First-principles data

Task: estimate the WC result for Sn4Ge2S3Te3 (P2/m).
Answer: calculated VBM–CBM gap 0.0 eV

Q: What does OFR2 give for RuSe4 (ruthenium selenide) (C2/m) ((001) in-plane biaxial strain of -1.5%)?
A: The calculated VBM–CBM gap is 0.0 eV.

Q: What does HSE06+D3(BJ) give for Zr2NbSnS8 (P2/m)?
A: The calculated VBM–CBM gap is 0.0 eV.

Task: estimate the HSE06 result for strontium metasilicate (Pm-3m) ((001) in-plane biaxial strain of -0.5%).
Answer: calculated VBM–CBM gap 4.8 eV